Computed values

Al₈N₂As₄SbP [Fmm2] / TPSS (remark: doubtful: it includes the strain energy of another functional's geometry) / mixing enthalpy with respect to Pmm2 Al₄NAs₂Sb and Pmm2 Al₄NAs₂P 5.982 meV/atom